## Gd₂SrO₄ in Pnma
HSE results
computed direct band gap: 5.07 eV

## WPd4 in R-3m, (0001) surface
r²SCAN results
WF: 5.38 eV

## Ba6Ge2O in P21/c, interstitial H
the study of a defect (r2SCAN, against HSE06's band edges) results
defect formation energy E_f (EF at midgap, most favorable chemical potentials): -0.16 eV

## Ir₃Si₂ in P3̄m1
GGA-PBEsol results
volume per atom: 14.0 A^3/atom

## CoLaSb₂ in P4/nmm
r²SCAN results
density: 7.39 g/cm^3
energy relative to competing phases: 85 meV atom⁻¹
cohesive energy of the solid: 4.17 eV atom⁻¹
electronic density of states at the Fermi level N(EF): 0.42 per eV per atom

## ErCu4Au in F-43m, (100) surface
r²SCAN results
remark: on the Er side of (100), O next to Er, H to Cu and Er
energy barrier for H₂O dissociation from the molecularly adsorbed state (r²SCAN): 0.27 eV
transition-state energy ETS for dissociative adsorption of H₂O (r²SCAN): -0.742 eV
dissociative chemisorption energy of H₂O with fragments on neighbouring sites at the r²SCAN level: -2.30 eV

## PdHo₂O₄ in Cmce
r²SCAN results
volume per atom: 12.9 A^3/atom

## Mg₇CrO₁₆ in P1
r²SCAN results
modulus of rigidity (G): 91 GPa
modulus of elasticity in tension: 226 GPa

## AuCu₂ in Cmcm
r²SCAN results
net magnetization: 0.00 μB per atom

## AuRhNb₆ in Pm3̄
r²SCAN results
density: 10.23 g/cm^3
energy relative to competing phases: 2 meV atom⁻¹
cohesive energy of the solid: 6.15 eV atom⁻¹
electronic density of states at the Fermi level N(EF): 0.87 per eV per atom

## NiLi₂Si in P6₃/mmc
r²SCAN results
density: 2.98 g/cm^3
energy relative to competing phases: 126 meV atom⁻¹
cohesive energy of the solid: 3.38 eV atom⁻¹
electronic density of states at the Fermi level N(EF): 0.55 per eV per atom

## half-Heusler TiPtSn in F-43m
HSE results
computed direct band gap: 2.18 eV
computed band-gap energy (incl. SOC): 1.25 eV

## Mn₂NdBaO₅ in P4/mmm
r²SCAN results
elongation of the Wulff shape: 1
particle flatness (Wulff model): 1.153
dominant facet family's share of the equilibrium crystal shape (ECS) area: 57 %
average surface energy of the equilibrium crystal shape: 1.05 J/m2
energy of formation of a 5 nm nanocrystal: -2.670 eV atom⁻¹
Wulff crystal sphericity: 0.92

## AlGaTe₃ in Cc
HSE results
volume per atom: 32.3 A^3/atom

## Hf5Te in C2/m, (001) surface
r²SCAN results
γ_surf: 1.03 J/m2

## BiAl(BO3)2 in C2
HSE results
computed direct band gap: 6.18 eV
computed band-gap energy (incl. SOC): 5.16 eV

## orthorhombic scandium tungstate, treated as non-magnetic
r²SCAN results
computed direct band gap: 4.70 eV

## TiTl₂O₃ in Pnma
r2SCAN+rVV10 results
computed direct band gap: 2.47 eV

## Mn₇Ti₅ in P3̄m1
r²SCAN results
volume per atom: 14.3 A^3/atom

## CuRbO₂ in Cmcm
HSE results
computed Eg: 3.02 eV

## Nb₄ZrBa₆O₁₈ in R3̄m
HSE results
net magnetization: 0.00 μB per atom

## AlHg₂CuSe₄ in Pmn2₁
HSE06+D3 results
computed direct band gap: 1.04 eV
computed band-gap energy (incl. SOC): 0.96 eV
density: 6.90 g/cm^3
energy relative to competing phases: 12 meV atom⁻¹

## MoCd₁₅Hg₈Se₁₆S₈ in P1
r2SCAN+rVV10 results
volume per atom: 27.4 A^3/atom

## Al₂InN₃ in Cm
HSE results
computed Eg: 2.91 eV

## Sn₃CoMn₂ in Cmmm
r²SCAN results
formation energy: -0.03 eV atom⁻¹

## Pb₂GeTeSe₂(112̄0) in P3m1
RPBE results
remark: relaxed again to a volume 10% larger than its try's
RPBE adsorption energy of O: 1.00 eV

## Pd2Au3 in Cmcm
r²SCAN results
modulus of rigidity (G): 40 GPa
modulus of elasticity in tension: 110 GPa

## CdCu₂GeTe₄ in I4̄2m
a learned potential, on slabs that it relaxed and DFT didn't results
weighted surface energy ⟨γ⟩ from the Wulff construction (slabs optimised with an ML potential, not with DFT): 0.50 J/m2
fractional contribution of the dominant facet family to the Wulff surface area, using MLFF-relaxed rather than DFT-relaxed slabs: 37 %
flatness of the Wulff construction from slabs optimized with a machine-learned interatomic potential and not with DFT: 1.291
equilibrium morphology elongation (slabs optimised with an ML potential, not with DFT): 1
Wulff shape sphericity (MLIP-relaxed slabs, no DFT relaxation): 0.95

## Sn₄PbTe₅(101̄10) in R3̄m
r2SCAN+rVV10 results
ionization potential (semilocal DFT): 3.99 eV
χ (semilocal DFT): 3.77 eV

## InZnPd(112) in Pnma
r²SCAN results
γ_surf: 0.95 J/m2

## TiBe12 in I4/mmm
r²SCAN results
average surface energy of the equilibrium crystal shape: 2.501 J/m2
dominant facet family's share of the equilibrium crystal shape (ECS) area: 19 %
particle flatness (Wulff model): 1.07
elongation of the Wulff shape: 1
Wulff crystal sphericity: 0.98
energy of formation of a 5 nm nanocrystal: 0.008 eV atom⁻¹

## VNiTe₂ in Pmna
r2SCAN+rVV10 results
density: 6.92 g/cm^3
energy relative to competing phases: 13 meV atom⁻¹
cohesive energy of the solid: 4.12 eV atom⁻¹
electronic density of states at the Fermi level N(EF): 0.20 per eV per atom